Q: What does a mean-field microkinetic model on optB88-vdW//rev-vdW-DF2 (worse than guessing on published processes) give for thermal ALD of cobalt films on Co(0001) from Co(CO)3(NO), with (CH3)3CNH2 as the second reactant (doses: 10 Pa for 2 s then 100 Pa for 10 s, with 5 s purges) (remark: this model missed its lab check; the model has no sink for the precursor's carbon, so any that stays limits growth; no growth of Co, with solid Co3O4 favoured; that may be false, as this functional puts deposition too far uphill)?
A: The net growth per cycle of cobalt at a deposition temperature of 100 °C is 0.00 atoms/nm².

Q: What does a mean-field microkinetic model on optB88-vdW//rev-vdW-DF2 (worse than guessing on published processes) give for CoSi2 growth by thermal ALD from cobalt acetylacetonate, Co(acac)2, followed by SiH2I2 on a CoSi2(110) surface terminated by both Co and Si (doses: 10 Pa for 2 s then 100 Pa for 10 s, with 5 s purges, acac: acetylacetonate) (remark: this model missed its lab check; the model has no sink for the precursor's carbon, so any that stays limits growth; no growth of CoSi2, with solid C favoured; that may be false, as this functional puts deposition too far uphill)?
A: The net growth per cycle of cobalt at a deposition temperature of 100 °C is 0.00 atoms/nm², the net growth per cycle of silicon at a deposition temperature of 100 °C is 0.00 atoms/nm², the net growth per cycle of cobalt at a deposition temperature of 200 °C is 0.00 atoms/nm², the net growth per cycle of silicon at a deposition temperature of 200 °C is 0.00 atoms/nm², the net growth per cycle of cobalt at a deposition temperature of 300 °C is 0.00 atoms/nm² and the net growth per cycle of silicon at a deposition temperature of 300 °C is 0.00 atoms/nm².